Formula	System	Method	Remark	ETS − E(separated reactants) [eV]	Transition-state energy relative to the adsorbed state [eV]	ΔETS, inhibited minus uninhibited surface, each at its best site [eV]	ΔE, separated reactants → adsorbed products [eV]	ΔE_rxn (separated reactants → separated products) [eV]
amorphous Si3N4 with 4.3 NH2 and 4.3 NH per nm²	reaction N-H* + Hf(NMe2)4 → N-Hf(NMe2)3* + HNMe2 (Hf(NMe2)4 = tetrakis(dimethylamido)hafnium) at a full inhibitor layer of dichlorodimethylsilane (bound by SiMe2Cl2 + H* → SiC2H6Cl* + HCl; 2.6 per nm²), 1.16 nm² cell	ωB97M-V//r2SCAN+rVV10	not checked against measurements; its edge-sharing tetrahedra may be unusually reactive; one patch of a glass that a learned potential made; the slab has a lower form	0.79	1.67	1.78	0.59	0.13